Q: What does r2SCAN give for AlB [P-6m2]?
A: The mean atomic volume is 10.5 A^3/atom.

Q: What does r2SCAN give for BC3N [P3m1]?
A: The mean atomic volume is 8.1 A^3/atom.